First-principles data

* vacuum-separated Hf0.5Zr0.5O2 (-111) slab containing 6 cation layers and constructed from the monoclinic structure (space group P21/c), Hf and Zr in alternate planes, bare, doped with 2 Sc for Hf and 1 O vacancy per 44 Å² cell, dopants in the outermost cation layer: one-shot HSE06 on r²SCAN+rVV10 orbitals and geometries (remark: the same calculation in r2SCAN+rVV10 missed its lab check) E_seg relative to the middle of the film (negative means favorable) -0.616 eV per Sc
* vacuum-separated HfO2 (-111) slab containing 6 cation layers and constructed from the monoclinic structure (space group P21/c), bare, doped with 2 Sc for Hf and 1 O vacancy per 44 Å² cell, dopants in the second cation layer: LDA on r²SCAN+rVV10 geometries (remark: the same calculation in r2SCAN+rVV10 missed its lab check; includes a move of the O vacancy to the surface) E_seg relative to the middle of the film (negative means favorable) -0.386 eV per Sc
* a free-standing (0001) film of 7 cation layers cut from α (corundum, R-3c) Al2O3, indexed on a 4.8 × 4.8 × 13.0 Å cell, 2×2 cell, bare, doped with 1 Sc for Al per 78 Å² cell, dopants in the second cation layer: one-shot HSE06 on r²SCAN+rVV10 orbitals and geometries (remark: the same calculation in r2SCAN+rVV10 missed its lab check) E_seg relative to the middle of the film (negative means favorable) -0.107 eV per Sc